At the harmonic transition-state theory on RPBE//rev-vdW-DF2 level, the decomposition of surface-bound N2H4 to surface-bound NH2NH and H on Mo(321) with 1.2 coadsorbed C6H6 per nm² (1.67 nm² cell) shows a log10 k_f(200 °C) in s⁻¹ of 8.5, a log10 k_f(300 °C) in s⁻¹ of 9.3, a log10 k_f(400 °C) in s⁻¹ of 9.8 and a common logarithm of the rate constant of the back reaction in s⁻¹ per site, at 300 °C and unit coverages of -1.8. According to harmonic transition-state theory on rev-vdW-DF2, the dissociation of adsorbed CH2CH(O)CCH into adsorbed CHCCH(CH)O and H on Rh(100) (remark: this method missed its lab check on barriers) has a log10 k_f(200 °C) in s⁻¹ of 9.3, a log10 k_f(300 °C) in s⁻¹ of 9.9, a log10 k_f(400 °C) in s⁻¹ of 10.4 and a common logarithm of the rate constant of the back reaction in s⁻¹ per site, at 300 °C and unit coverages of 8.5. At the harmonic transition-state theory on RPBE//rev-vdW-DF2 level, the reaction MoO2* → MoO* + O* on Si-terminated Mo3Si(110) precovered with 14.8 Si per nm² (1.35 nm² cell) (remark: the surface itself rearranges; a ligand has nearly left the adsorbed molecule; the layer has a lower arrangement that the search missed; the saddle has no imaginary mode on a rigid slab; a lower path, on which other bonds change too, may exist; the barrier may be too low, as DFT didn't follow the whole path) shows a log10 k_f(200 °C) in s⁻¹ of 9.7, a log10 k_f(300 °C) in s⁻¹ of 10.2 and a log10 k_f(400 °C) in s⁻¹ of 10.6. At the harmonic transition-state theory on r2SCAN+rVV10//rev-vdW-DF2 level, the reaction Ir(CH2CHCHCH2)(Cp)* → Ir(CH2CHCCH2)(Cp)* + H* on Ir(211) precovered with 5.5 H per nm² (1.82 nm² cell) (remark: the same calculation in rev-vdW-DF2 missed its lab check on clean surfaces' barriers; may be too fast, as any rise to the separated fragments isn't counted) shows a log10 k_f(200 °C) in s⁻¹ of 5.7, a log10 k_f(300 °C) in s⁻¹ of 7.0, a log10 k_f(400 °C) in s⁻¹ of 7.9 and a log10 of the reactive sticking probability at 300 °C, assuming no blocking by the layer of 0.0. According to harmonic transition-state theory on r2SCAN+rVV10//rev-vdW-DF2, Cu(CH3CH(CH2)CH3)* → Cu* + CH3CH(CH2)CH3* on the Al/Cu-terminated θ-CuAl2(101) surface (remark: the same calculation in rev-vdW-DF2 missed its lab check on barriers; a bond is so stretched that an adsorbate may be little more than its pieces; the surface itself rearranges; only an estimate, as no saddle converged) has a log10 k_f(200 °C) in s⁻¹ of 10.4, a log10 k_f(300 °C) in s⁻¹ of 10.7 and a log10 k_f(400 °C) in s⁻¹ of 11.0. At the harmonic transition-state theory on RPBE//rev-vdW-DF2 level, the reaction AlH3(N(CH3)3)* → AlH3* + N(CH3)3* on Al-terminated RuAl(100) precovered with 1.9 dmbd per nm² (1.61 nm² cell, dmbd: 2,3-dimethylbutadiene) (remark: only an estimate, as no saddle converged; may be too fast, as any rise to the separated fragments isn't counted) shows a log10 k_f(200 °C) in s⁻¹ of 9.1, a log10 k_f(300 °C) in s⁻¹ of 10.0, a log10 k_f(400 °C) in s⁻¹ of 10.6 and a log10 of the reactive sticking probability at 300 °C, assuming no blocking by the layer of -0.8. According to harmonic transition-state theory on rev-vdW-DF2, breakdown of CH2CCH already adsorbed on Hf/N-terminated HfN(100) into CH2* and CHC* (remark: this method missed its lab check on barriers) has a log10 k_f(200 °C) in s⁻¹ of -1.1, a log10 k_f(300 °C) in s⁻¹ of 1.3, a log10 k_f(400 °C) in s⁻¹ of 2.9 and a common logarithm of the rate constant of the back reaction in s⁻¹ per site, at 300 °C and unit coverages of 8.9. At the harmonic transition-state theory on r2SCAN+rVV10//rev-vdW-DF2 level, the reaction Ti(N(CH3)2)4* → Ti(CH3NCH2)(N(CH3)2)3* + H* on Si-terminated C54-TiSi2(111) precovered with 7.7 CH3 per nm² (1.82 nm² cell) (remark: the same calculation in rev-vdW-DF2 missed its lab check on clean surfaces' barriers; the surface itself rearranges; may be too fast, as any rise to the separated fragments isn't counted) shows a log10 k_f(200 °C) in s⁻¹ of -7.0, a log10 k_f(300 °C) in s⁻¹ of -3.7, a log10 k_f(400 °C) in s⁻¹ of -1.4 and a log10 of the reactive sticking probability at 300 °C, assuming no blocking by the layer of -17.3. According to harmonic transition-state theory on r2SCAN+rVV10//rev-vdW-DF2, the reaction Al(C2H5)3* → Al(C2H5)2* + C2H5* on Al/Ni-terminated NiAl(110) precovered with 1.2 iPr-dad per nm² (1.64 nm² cell, iPr-dad: 1,4-diisopropyl-1,4-diazabutadiene) (remark: the same calculation in rev-vdW-DF2 missed its lab check on clean surfaces' barriers; no saddle, and the path may rise further; may be too fast, as any rise to the separated fragments isn't counted) has a log10 k_f(200 °C) in s⁻¹ of 11.5, a log10 k_f(300 °C) in s⁻¹ of 11.9, a log10 k_f(400 °C) in s⁻¹ of 12.1 and a log10 of the reactive sticking probability at 300 °C, assuming no blocking by the layer of 0.0. According to harmonic transition-state theory on r2SCAN+rVV10//rev-vdW-DF2, the reaction MoH2Cp2* + H* → MoH2(Cp)* + CpH* on Si-terminated tetragonal MoSi2(112) precovered with 7.3 H per nm² (1.65 nm² cell) (remark: the same calculation in rev-vdW-DF2 missed its lab check on clean surfaces' barriers; the surface itself rearranges; the path may rise further; only an estimate, as no saddle converged; may be too fast, as any rise to the separated fragments isn't counted) has a log10 of the forward rate constant in s⁻¹ at 200 °C, per site at unit coverages of -6.5, a log10 of the forward rate constant in s⁻¹ at 300 °C, per site at unit coverages of -3.2 and a log10 of the forward rate constant in s⁻¹ at 400 °C, per site at unit coverages of -0.9. According to harmonic transition-state theory on rev-vdW-DF2, the reaction Co(CH2CHCH)(CO)3* → Co(CO)3* + CH2CHCH* on Co/Si-terminated CoSi2(110) (remark: this method missed its lab check on barriers; further bonds break past the saddle) has a log10 k_f(200 °C) in s⁻¹ of 11.4, a log10 k_f(300 °C) in s⁻¹ of 11.8, a log10 k_f(400 °C) in s⁻¹ of 12.0 and a common logarithm of the rate constant of the back reaction in s⁻¹ per site, at 300 °C and unit coverages of -0.3. According to harmonic transition-state theory on r2SCAN+rVV10//rev-vdW-DF2, the reaction CH3OH* → CH2OH* + H* on Ru(10-15) precovered with 1.8 (EtCp) per nm² (1.69 nm² cell) (remark: the same calculation in rev-vdW-DF2 missed its lab check on clean surfaces' barriers) has a log10 k_f(200 °C) in s⁻¹ of 8.0, a log10 k_f(300 °C) in s⁻¹ of 8.8, a log10 k_f(400 °C) in s⁻¹ of 9.4 and a common logarithm of the rate constant of the back reaction in s⁻¹ per site, at 300 °C and unit coverages of 2.7. At the harmonic transition-state theory on r2SCAN+rVV10//rev-vdW-DF2 level, the reaction Si3H8* → SiH3SiH2* + SiH3* on Ni/Si-terminated NiSi(111) precovered with 1.7 CH2CHCH2 per nm² (1.16 nm² cell) (remark: the same calculation in rev-vdW-DF2 missed its lab check on clean surfaces' barriers; getting through the layer probably has a higher barrier; the saddle is mainly another motion than the bond's breaking) shows a log10 k_f(200 °C) in s⁻¹ of 12.5, a log10 k_f(300 °C) in s⁻¹ of 12.2, a log10 k_f(400 °C) in s⁻¹ of 11.9, a common logarithm of the rate constant of the back reaction in s⁻¹ per site, at 300 °C and unit coverages of -1.5 and a log10 of the reactive sticking probability at 300 °C, assuming no blocking by the layer of -0.1. At the harmonic transition-state theory on rev-vdW-DF2 level, the reaction Ni(CH2CHCH2)(Cp)* → Ni(CH2CHCH)(Cp)* + H* on Al-terminated Ni2Al3(10-11) (remark: this method missed its lab check on barriers; the barrier may be too low, as DFT didn't follow the whole path) shows a log10 k_f(200 °C) in s⁻¹ of 8.1, a log10 k_f(300 °C) in s⁻¹ of 9.0, a log10 k_f(400 °C) in s⁻¹ of 9.6, a common logarithm of the rate constant of the back reaction in s⁻¹ per site, at 300 °C and unit coverages of -12.4 and a log10 of the reaction probability per gas-surface collision at 300 °C of 0.0. At the harmonic transition-state theory on rev-vdW-DF2 level, the reaction Zr(N(CH3)2)2(Cp)* → Zr(N(CH3)2)(Cp)* + N(CH3)2* on Al-terminated D023-ZrAl3(110) (remark: this method missed its lab check on barriers) shows a log10 k_f(200 °C) in s⁻¹ of 5.6, a log10 k_f(300 °C) in s⁻¹ of 7.0, a log10 k_f(400 °C) in s⁻¹ of 8.1 and a common logarithm of the rate constant of the back reaction in s⁻¹ per site, at 300 °C and unit coverages of -0.8. According to harmonic transition-state theory on rev-vdW-DF2, SiFI* → SiI* + F* on Si/Ti-terminated Ti5Si3(0001) (remark: this method missed its lab check on barriers; the program warned about an electronic state; the barrier may be too low, as DFT didn't follow the whole path) has a log10 k_f(200 °C) in s⁻¹ of 9.9, a log10 k_f(300 °C) in s⁻¹ of 10.5, a log10 k_f(400 °C) in s⁻¹ of 10.8 and a common logarithm of the rate constant of the back reaction in s⁻¹ per site, at 300 °C and unit coverages of 3.6.